Computed values

## Ruddlesden-Popper Sr2MnO4
SCAN results
magnetic moment: 0.4 μB/atom

## CoAg3 (Cmmm)
PBEsol results
magnetic moment: 0.4 μB/atom

## Cu3Co (Pmm2)
LDA results
magnetic moment: 0.3 μB/atom

## cubic Tl2Mn2O7 (Fd-3m)
PBE+U results
magnetic moment: 0.5 μB/atom
measured: saturation moment per atom = 0.498 μB (pyrochlore)

## cubic perovskite KMnF3 (Pm-3m)
PBEsol results
remark: not the ground state
magnetic moment: 1.0 μB/atom

## tetragonal Pb2FeNbO6 (P4/mmm), -1% uniaxial strain along [001]
PBE results
remark: not the ground state
magnetic moment: 0.4 μB/atom

## monoclinic BaMn8P4 (C2/m)
PBE results
magnetic moment: 0.0 μB/atom

## orthorhombic V3Cr6Co3C2 (Imm2)
PBE results
magnetic moment: 0.0 μB/atom

## tetragonal Sr2TiMnO6 (P4/mmm)
r²SCAN results
remark: not the ground state
magnetic moment: 0.3 μB/atom

## trigonal FeAlNP (P3m1), on the lattice of FeAlNAs
PBE results
magnetic moment: 1.0 μB/atom

## cubic Ni2ZnPb (Fm-3m), on the lattice of Ni2ZnGe
r²SCAN results
magnetic moment: 0.0 μB/atom

## monoclinic CdCrSi (C2)
LDA results
magnetic moment: 0.0 μB/atom